O vacancy in Sc11Nb3O24 (P1) (site 1a at 0.47 0.15 0.01) was studied in r2SCAN with HSE06 band edges (remark: further charges may be stable), where its unpaired electron number in the q = +2 state equals 0.00 and its unpaired electron number in the q = +1 state equals 1.